Calculated properties

A Zn atom (bonded to 5 O; 3.37 Å from the defect) at interstitial H (charge -1; as H on metal; nearest metals In at 1.9 Å, In at 2.0 Å, Ga at 2.8 Å, Ga at 3.0 Å and In at 3.3 Å) in amorphous InGaZnO_x (In/Ga/Zn molar ratio 2/2/1) was studied in r²SCAN (remark: such values missed their lab check; a learned potential made the glass; usually not the lowest form at this charge), where its quadrupole coupling C_Q of ⁶⁷Zn equals 18.5 MHz and its field-gradient asymmetry η equals 0.81.
Within DD-PBE0, N_O in amorphous In-Ga-Zn-O (In:Ga:Zn = 2:3:1) (average over sites) (remark: a learned potential made the glass; not checked against measurements, and a related check on crystals missed; a single hole may be bound too weakly) is found to have a transition level below conduction band (+1/0) of 1.34 eV, a transition level below conduction band (0/-1) of 1.58 eV, a transition level above valence band (+1/0) of 2.32 eV and a transition level above valence band (0/-1) of 2.07 eV.
NH3 on the (110) surface of molybdenum precovered with 10.7 fluorine atoms per nm² (surface cell area 1.12 nm²) was studied in rev-vdW-DF2 (remark: the layer has a lower arrangement that the search missed), where its shortest bond from adsorbate N to surface Mo equals 2.29 Å and its longest N-H bond length within the adsorbate equals 1.03 Å.
Within r2SCAN-D4//ωB97X-D3(BJ), the gas-phase dissociative ionization e⁻ + Mo(EtCp)2H → Mo(EtCp)H + EtCp⁺ + 2 e⁻ (remark: not checked against measurements; a ground state's spin is unsure) is found to have a thermochemical threshold energy at 0 K of 12.56 eV.
Within PBE0-D3(BJ)/SMD//B3LYP-D4, water-induced phosphorus–oxygen bond rupture in a cluster model of P2O5–SiO2 glass, PO(OH)2-OSi(OH)3, in aqueous media (extra explicit H2O: 3, medium: pure water, mechanism: associative) (remark: this method missed its lab check) is found to have a Gibbs energy of the reactant complex relative to the separated reactants (25 °C) of -33.6 kJ/mol, a Gibbs energy of the first transition state relative to the separated reactants (P-O forms and H transfer, 25 °C) of 105.6 kJ/mol, a Gibbs energy of the first intermediate relative to the separated reactants (adduct, 25 °C) of 100.6 kJ/mol, a Gibbs energy of the second intermediate relative to the separated reactants (adduct, 25 °C) of 73.3 kJ/mol, a Gibbs energy of the third transition state relative to the separated reactants (P-O breaks and H transfer, 25 °C) of 100.8 kJ/mol and a Gibbs energy of the product complex relative to the separated reactants (25 °C) of -13.2 kJ/mol.
An O atom (bonded to 1 In and 2 Ga; 2.99 Å from the defect) at an O vacancy (charge 0; the missing O was bonded to 1 In and 2 Ga; nearest metals Ga at 1.6 Å, In at 1.7 Å, Ga at 2.5 Å, Zn at 3.0 Å and Ga at 3.5 Å) in low-density a-InGaZnO4 model with ρ = 5.53 g·cm⁻³ was studied in LAK on r2SCAN geometries (remark: such values missed their lab check; a learned potential made the glass), where its quadrupole coupling C_Q of ¹⁷O equals 3.48 MHz.
Within RPBE//r2SCAN+rVV10, the reaction Zr(acac)2* + F* + Sn(acac)2(g) → Zr(acac)3* + SnF(acac)(g) at a top Zr atom (originally bonded to already come out onto the surface, 6.4 Å from its site, and has 6 F) on fluorinated monoclinic ZrO2(-111), with 18.0 F per nm² (in a rebuilt form of the surface, 1.33 nm² cell) (remark: not checked against measurements; crowded by its periodic images; includes a rearrangement of the surface; the surface has many rebuilt forms, and lower ones may exist; the surface is metastable, as it has a lower form) is found to have a reaction energy of the ligand's uptake of 1.26 eV.
Interstitial Mo in ZnTe in F-43m was studied in r2SCAN+rVV10, where its distance from the Mo atom to its nearest neighbour, Zn (charge +3) equals 2.84 Å, its distance from the Mo atom to its nearest neighbour, Zn (charge +1) equals 2.66 Å and its distance from the Mo atom to its nearest neighbour, Zn (charge 0) equals 2.66 Å.
Within r²SCAN, Pb dissolved interstitially in a-SiCN:H with 39% H (total charge +1, EF halfway between the band edges, sample mean over cells with the metal at each cell's lowest-energy site) (remark: not checked against measurements; the glass is a bond-switching model; charge or spin leaves the guest in some cells) is found to have a solution energy (against bulk Pb) of 2.32 eV and a solution energy (against a free Pb atom) of -0.49 eV.
Within r2SCAN+rVV10 with HSE06 band edges, an aluminum atom occupying a molybdenum lattice site (AlMo) in 2H-MoSe2 (remark: a charge may not be stable; this method missed its lab check) is found to have a lowest stable charge of -3 e.
the gas-phase reaction GeMe3(NHiPr) → GeHMe3 + HN=CMe2 was studied in ωB97M-V//PBE0-D3(BJ) (remark: not checked against measurements), where its activation enthalpy at 298 K (one step) equals 292.9 kJ/mol, its Gibbs energy of activation at 298 K and 1 bar (one step) equals 297 kJ/mol, its Gibbs energy of activation at 500 K and 1 bar (one step) equals 299 kJ/mol and its Gibbs energy of activation at 700 K and 1 bar (one step) equals 300 kJ/mol.
LuOs2 in P63/mmc (averaged over orientations, single crystal with fully diffuse surfaces) was studied in r2SCAN with spin–orbit coupling + a Boltzmann size-effect model (remark: not checked against measurements; its bulk resistivity comes from a calculation that missed its lab check; the mean free path is too short for Boltzmann transport to be reliable), where its square-wire resistivity at 295 K (5 nm wide) equals 160 μΩ cm, its square-wire resistivity at 295 K (10 nm wide) equals 145 μΩ cm, its square-wire resistivity at 295 K (20 nm wide) equals 137 μΩ cm and its square-wire resistivity at 295 K (50 nm wide) equals 133 μΩ cm.
a 2-atom Ru cluster on monolayer 1T-SnS2 (lowest form found, unreacted with the surface) was studied in HSE06+D3(BJ)//r2SCAN+rVV10 (remark: the same calculation in r2SCAN+rVV10 missed its lab check; a much lower form may have been missed; rests on an intact structure that is metastable against reacting with the surface), where its binding energy per atom against isolated adatoms (positive if bound) equals -1.09 eV, its energy to detach one atom as an isolated adatom equals -2.17 eV and its binding energy per atom against free atoms (positive if bound) equals 3.33 eV.
Within r2SCAN-D4//ωB97X-D3(BJ), the removal of one fluorine atom from an isolated CF3CF2CH3 molecule to leave CH3CF2CF2 (parent molecule: 1,1,1,2,2-pentafluoropropane) (remark: not checked against measurements) is found to have a bond dissociation energy at 0 K of 5.24 eV.
Within r2SCAN with half a core hole, an O atom (neighbours Zn at 1.93 Å (which has 5 O), In at 2.10 Å (6 O), In at 2.16 Å (5 O), In at 2.21 Å (5 O)) in amorphous InGaZnO_x (In/Ga/Zn molar ratio 3/1/2) (quenched, defect-free, sample ID 3, 1 eV broadening applied, energy calibrant: measured ZnO peak) (remark: not checked against measurements; a learned potential made the glass) is found to have a peak cross-section of the O K-edge absorption (1st of 4 peaks) of 0.90 Mb, a peak cross-section of the O K-edge absorption (2nd of 4 peaks) of 0.92 Mb, a peak cross-section of the O K-edge absorption (3rd of 4 peaks) of 0.61 Mb and a peak cross-section of the O K-edge absorption (4th of 4 peaks) of 0.45 Mb.
Si(OH)(OtBu)3 adsorbed on α-cristobalite SiO2(101) with 4.9 single silanols per nm² (0.61 intact molecules per nm²) was studied in rev-vdW-DF2//r2SCAN+rVV10 (remark: the same calculation in r2SCAN+rVV10 missed its lab check), where its adsorption energy (negative if bound) equals -1.41 eV.
Within HSE06 ΔSCF on r2SCAN+rVV10 geometries, a C atom (in C12H31N4W; bonded to 3 H and N; 0.6 Å above the adsorbate-free surface's top heavy atom; one of 3 alike) of reacted W(NtBu)2(NMe2)2 (turned into C12H31N4W (with H from the slab, on O)) on non-crystalline Al2O3 carrying 7.2 OH per nm² of surface (adsorbed at a surface density of 0.45 × 10¹⁴ per cm²) (remark: its lab check passed, but had no case like this; one small patch, and a learned potential made the glass; the surface is metastable, as it has a lower form; other products may be lower) is found to have a core-level C 1s binding energy (from the vacuum level of the adsorbate-free surface, calibrated to one measured line) of 290.64 eV.
Within rev-vdW-DF2, the bond scission of adsorbed SiHCl that gives SiH* and Cl* on cobalt (0001) (remark: this method missed its lab check) is found to have an activation barrier from the adsorbed reactant of 0.06 eV.
the surface reaction SiF2I* → SiF2* + I* on the Ni-terminated δ-Ni2Si(100) surface (axes b < a < c) was studied in harmonic transition-state theory on RPBE//rev-vdW-DF2 (remark: a bond is so stretched that an adsorbate may be little more than its pieces), where its log10 of the forward rate constant in s⁻¹ (200 °C) equals 10.4, its log10 of the forward rate constant in s⁻¹ (300 °C) equals 10.8 and its log10 of the forward rate constant in s⁻¹ (400 °C) equals 11.1.
A neutral copper vacancy defect (VCu) in CuAl2 in I4/mcm (Cu chemical potential set to that of the pure element) was studied in PBEsol on rescaled r2SCAN geometries (remark: not checked against measurements), where its formation energy equals 1.15 eV.
An N atom (in C12H29N3Ta; bonded to C and Ta) of reacted Ta(NtBu)(NEt2)3 (split into C12H29N3Ta (on Si and Ti) and C4H10N (on Si and Ti)) on clean C54-TiSi2(001) (adsorbed at a surface density of 0.64 × 10¹⁴ per cm²) was studied in RPBE ΔSCF on r2SCAN+rVV10 geometries (remark: its lab check passed, but had no case like this; the thin slab distorts; the surface is metastable, as it has a lower form; other products may be lower), where its core-level N 1s binding energy (from the Fermi level, calibrated to one measured line) equals 396.59 eV.
Within transition-state theory on r2SCAN-D4//PBE0-D3(BJ), the gas-phase reaction InH2I → InH + HI (remark: not checked against measurements; the saddle lies below the separated products) is found to have a log10 of the high-pressure rate constant in s⁻¹ (200 °C) of -3.0, a log10 of the high-pressure rate constant in s⁻¹ (300 °C) of -0.1 and a log10 of the high-pressure rate constant in s⁻¹ (400 °C) of 1.9.
Within scalar-relativistic CCSD(T), a single gas-phase pair of neutral Y and Tc atoms (lowest-lying state found, measured from the free-atom dissociation limit) (remark: not checked against measurements) is found to have an interaction energy (0.4 Å apart) of 4890.7 eV, an interaction energy (0.45 Å apart) of 3444.8 eV, an interaction energy (0.5 Å apart) of 2465.5 eV, an interaction energy (0.7 Å apart) of 823.3 eV, an interaction energy (0.8 Å apart) of 505.5 eV and an interaction energy (0.9 Å apart) of 307.5 eV.
An O atom (in CO2; bonded to C, and to Si of the surface) of reacted CO2 (inserted into a surface Si-Si bond) on OH- and H-passivated Si(100)-2×1 (one of each per dimer, OH lining one side of the row and H the other) (adsorbed at a surface density of 0.85 × 10¹⁴ per cm²) was studied in r2SCAN on r2SCAN+rVV10 geometries (remark: other products may be lower), where its Bader charge of O (ground state) equals -1.40 e, its Bader charge of O (with the core hole, counting its charge) equals -0.82 e and its adsorbate's gain of Bader electrons with the core hole (which overstates the charge transfer) equals 0.37.